Simulation summary

| Formula | Symmetry | Theory | Shear modulus (Hill average) [GPa] | Young's modulus (Hill average) [GPa] | Elastic constant C11 [GPa] | Elastic constant C12 [GPa] | Elastic constant C13 [GPa] | Elastic constant C33 [GPa] |
|---|---|---|---|---|---|---|---|---|
| KSbSr | No. 129 | PET-OMAD-S+D3(BJ) (machine-learned potential) | 8.48 | 21.94 | 36.24 | 2.40 | 12.47 | 34.03 |